Calculated properties

| Formula | Case | Functional | Remark | Shortest Hf–Ru interatomic distance involving the solute [Å] | Shortest Hf–Cu interatomic distance involving the solute [Å] | net atomic charge of the Hf solute (Bader) [e] | Voronoi polyhedral volume of the Hf solute atom [Å3] |
|---|---|---|---|---|---|---|---|
| Hf at the coincidence interface of Cu(111) with Ru(0001) | most stable site, one solute atom per 0.72 nm², matched at 13:12 surface cells, rotated by 16.1°, Ru strained by -2.7% and -2.7% | DFT-r2SCAN | an idealized interface, with no sites tried inside the Ru | 2.42 | 2.63 | 1.57 | 14.0 |